Calculated properties

[r2SCAN] bcc Mo Σ5 (310)[001] symmetrical tilt grain boundary with Cu impurity, lowest-energy site, one solute atom per 0.78 nm²: r_min(Cu–Mo) measured from the solute = 2.55 Å, Bader charge on the Cu solute atom = -0.47 e, volume of the Voronoi polyhedron around the Cu solute = 16.0 Å³